Calculated properties

crystal, space group, system, theory, remark, result, experiment
Ni11O18, C2/m, temperature: 300, r²SCAN+U, without scattering by spins, mean lattice thermal conductivity with one isotope of each element at 300 K by the Boltzmann equation in r2SCAN+U 31.83 W/(m K), -
In6Ga, P21/c, -, r²SCAN, -, width of the hyperbolic range of photon energy 0.00 eV; chroma C* 0.0; lightness L* 94; redness a* 0.00; yellowness b* 0.0; least plasma energy over polarisations 4.64 eV, -
Bi2PtTe4, R-3m, -, r²SCAN+D4, -, magnetic moment 0.00 μB/atom, -
SiPO3N, P1, temperature: 300, Boltzmann equation in r²SCAN, -, "mean lattice thermal conductivity at 300 K by the Boltzmann equation in r2SCAN 25.76 W/(m K); lattice thermal conductivity in r2SCAN at 300 K in the worst direction 22.3 W/(m K); ratio of the best direction's lattice thermal conductivity to the worst's at 300 K by the Boltzmann equation in r2SCAN 1.28; mean width of the phonons, as a share of their frequency, at 300 K by the Boltzmann equation in r2SCAN 1.10 %; share of the lattice thermal conductivity that is tunnelling between modes at 300 K by the Boltzmann equation in r2SCAN 1.00 %", -
Au8Si3 (101) surface, Ibam, -, r²SCAN, perhaps lowered by a distortion, surface energy 0.27 J/m2, -
LiYCd2Te4, P3m1, -, r²SCAN+rVV10, -, magnetic moment 0.00 μB/atom, -
Ba3Nb2O7, I4/mmm, -, r²SCAN, -, formation energy -3.07 eV/atom, -
GeSbTe, Pnna, -, HSE06+D3, -, volume 30.0 Å³/atom, -
Al9Bi2Sb9, R3m, -, r²SCAN, -, magnetic moment 0.00 μB/atom, -
YZr3Ni5Sb5, P1, -, r²SCAN, -, density 7.38 g/cm³; energy above competing phases 10 meV/atom; cohesive energy 4.86 eV/atom, -
TiRe4N3, P63/mmc, (0001) surface, r²SCAN, -, work function 5.73 eV, -
DyYbMg4Cd2, P-4m2, -, r²SCAN, 4f moments left out, magnetic moment 0.00 μB/atom, -
NaFe2Rh3O8, P4332, -, r²SCAN+U, -, largest atomic moment 3.72 μB; magnetisation 0.00 T; lead of parallel spins over the best other order -24 meV per magnetic atom, -
HfMo3O8, P3m1, temperature: 300, HSE, -, lattice thermal conductivity along c at 300 K by the Boltzmann equation in HSE06 11.18 W/(m K), -
KInBi, P4/nmm, -, r²SCAN+rVV10, -, magnetic moment 0.00 μB/atom, -
Ba2ZrTe2Se2, Pbam, -, r²SCAN+rVV10, -, shear modulus 22 GPa; Young's modulus 55 GPa, -
ordered KMg2BiTe0.5Se0.5, P21, -, HSE, -, theoretical band gap 1.77 eV, -
MgTiN2, Fd-3m, -, HSE, -, theoretical least direct gap 0.99 eV, -
CsRb2Ag2GaS4, P21/c, temperature: 300, Boltzmann equation in r²SCAN+rVV10, -, "mean lattice thermal conductivity at 300 K by the Boltzmann equation in r2SCAN 0.28 W/(m K); lattice thermal conductivity in its worst direction at 300 K by the Boltzmann equation in r2SCAN 0.21 W/(m K); ratio of the best direction's lattice thermal conductivity to the worst's at 300 K by the Boltzmann equation in r2SCAN 1.47; mean width of the phonons, as a share of their frequency, in r2SCAN with dispersion forces at 300 K 7.2 %; share of the lattice thermal conductivity that is tunnelling between modes in r2SCAN with dispersion forces at 300 K 61 %", -
GaSbS4, I-4, -, r²SCAN+rVV10, -, formation energy -0.37 eV/atom, -
zinc-blende ZnS, -, "temperature: 300, grain: 20", r²SCAN, -, lattice thermal conductivity in its best direction at 300 K by the Boltzmann equation in r2SCAN 36.10 W/(m K); mean lattice thermal conductivity with one isotope of each element at 300 K by the Boltzmann equation in r2SCAN 40.66 W/(m K); share of the heat-carrying phonons' scattering that is by four-phonon collisions at 300 K by the Boltzmann equation in r2SCAN 18.6 %; free path beyond which half of the heat is carried at 300 K by the Boltzmann equation in r2SCAN 290.8 nm; lattice thermal conductivity along a at 300 K by the Boltzmann equation in r2SCAN 36.10 W/(m K); lattice thermal conductivity along b at 300 K by the Boltzmann equation in r2SCAN 36.10 W/(m K), "thermal conductivity = 0.264 W/(cm K) (zincblende, 273 K)"
Rb2Sn2O3 (100) surface, Pnma, -, r²SCAN, -, ionization potential 3.83 eV, -
Ho2Ir, Pnma, -, r²SCAN, -, Fermi velocity 2.82 10⁵ m/s, -
La2YMg2, I4/mmm, -, PBEsol with the coupling to phonons, -, Sommerfeld coefficient γ 24.46 mJ/(mol K²), -